Computed values

Crystal, Space group, Case, Theory, Remark, Result, observed
Cd₄BeS₂Te₃, Cm, -, DFT-HSE06, -, average volume per atom 28.6 Å³ per atom, -
SnCuZr, P-6m2, "lead substituting for tin, site fraction 1/12", DFT-HSE06, -, energy of substitution 0.80 eV, -
Ba₃Ge₂Si₂, Immm, "aluminum substituting for silicon, site fraction 1/10", DFT-HSE06, doubtful: it includes the strain energy of another functional's geometry, energy of substitution -0.29 eV, -
WTa₃S₇Se, Cm, "neutral tantalum vacancy (site 3 of 3), 36 atoms per supercell", HISS, -, density of electronic states g(E) within roughly 0.4 eV on either side of the Fermi level 0.417 states/eV per atom, -
SnBaS₃, Pnma, -, DFT-HSE06, -, calculated electronic band gap 1.77 eV, -
MnNi2Cu, I4/mmm, "(100) surface, 7.2 Å film", DFT-r2SCAN, -, magnetic moment 1.28 μB/atom, -
NiTiBaAs₂, -, "(100) thin film, with a thickness of about 12 Å", DFT-r2SCAN, -, max. atomic spin moment m_s 0.624 μB, -
ordered InP₀.₅As₀.₂₅Sb₀.₂₅, P-4m2, "silicon substituting for antimony, site fraction 1/4", DFT-PBEsol, doubtful, net spin magnetisation per cell 0.300 μB; max. atomic spin moment m_s 0.083 μB, -
Nb4Pt5, I4/mmm, -, DFT-r2SCAN, -, density of electronic states g(E) within roughly 0.4 eV on either side of the Fermi level 0.896 states/eV per atom, -
Ni₂PdCo₃(11-20), P3m1, film thickness 5.1 Å, DFT-HSE06, -, vacuum work function 4.22 eV, -
In4GaB3Sb8, P3m1, -, DFT (LDA), -, average volume per atom 26.5 Å³ per atom, -
ScYCSe(11-20), R3m, film thickness 5.4 Å, EV93, -, IP 3.25 eV, -
CaSr₆Ba₂(110), C2/m, film thickness 10.8 Å, r2SCAN+SOC, -, calculated electronic band gap 0.00 eV, -
Al₁₅Ru₈Sb, C2, -, AM05, -, max. atomic spin moment m_s 0.000 μB, -
CoRuLaB₂(100), I-4m2, film thickness 5.6 Å, DFT-PBEsol, -, density of electronic states g(E) within roughly 0.2 eV on either side of the Fermi level 0.629 states/eV per atom, -
cupric oxide, P4₂/mmc, "silver substituting for copper, site fraction 1/16", DFT-r2SCAN, -, density of electronic states g(E) within roughly 0.4 eV on either side of the Fermi level 0.538 states/eV per atom, -
Al₂MgGeN₄, Amm2, -, mTASK, -, median photon energy hν for optical transitions 10.03 eV, -
Hf2NbB6, P6/mmm, -, DFT-PBEsol, -, heat of formation -0.98 eV per atom, -
FeAl, Imma, "(001) surface, 12.2 Å film", r2SCAN+rVV10, -, vacuum work function 4.50 eV, -
AlPd₂Pt, Fmmm, "tin substituting for aluminum, site fraction 1/8", DFT-PBEsol, -, density of electronic states g(E) within roughly 0.4 eV on either side of the Fermi level 0.563 states/eV per atom, -
CuNiCo₂(11-20), P3m1, film thickness 3.7 Å, EAM (force field), -, surface energy γ 2.09 J/m², -
ordered In₀.₆Al₀.₄As₀.₆Sb₀.₄, Imm2, -, DFT-HSE06, -, average volume per atom 28.6 Å³ per atom, -
La4SnSb2, I-42d, -, DFT (LDA), -, density of electronic states g(E) within roughly 0.4 eV on either side of the Fermi level 0.838 states/eV per atom, -
Al₅Pd₂Ba(010), Immm, film thickness 7.3 Å, DFT-PBEsol, -, density of electronic states g(E) within roughly 0.2 eV on either side of the Fermi level 0.607 states/eV per atom, -
SnPbSTe, Pmm2, -, PET-OMAD-S (machine-learned potential), -, average volume per atom 28.5 Å³ per atom, -
Sr2TeH2, I4/mmm, -, PET-OMAD-S+D3(BJ) (machine-learned potential), -, second-order elastic constant C44 29.03 GPa; ν (Hill average) 0.123; longitudinal wave velocity of the polycrystalline aggregate 4.363 km/s; S-wave velocity of the polycrystalline material 2.861 km/s; Debye temperature from elastic constants 340.9 K, -
WSi₇C₈, Pm, "germanium substituting for carbon (site 2 of 8), site fraction 1/16", rVV10, doubtful: it includes the strain energy of another functional's geometry, energy of substitution 3.98 eV, -
TaRb₂F₂Br₄, C2/m, "chlorine substituting for bromine (site 2 of 2), site fraction 1/16", DFT-r2SCAN, -, density of electronic states g(E) within roughly 0.4 eV on either side of the Fermi level 0.293 states/eV per atom, -
FeRuZrSc(110), F-43m, film thickness 11.1 Å, MACE-MPA-0 (machine-learned potential), -, surface energy γ 1.72 J/m², -
Sb₂Se₂Te, R-3m, "iodine substituting for tellurium, site fraction 1/7", HSE06+D3(BJ), -, calculated maximum gap around the Fermi energy 0.719 eV; calculated highest occupied to lowest unoccupied eigenvalue gap 0.000 eV, -
chromium, Im-3m, -, DFT-r2SCAN, -, lattice constant a 2.828 Å, "a = 2.878 Å (bcc (α), 255 K, iodide-process sample, not very pure)"
BeNa₂S₂, C2/c, "nitrogen substituting for sulfur, site fraction 1/12", EV93, -, net spin magnetisation per cell 1 μB; max. atomic spin moment m_s 0.501 μB, -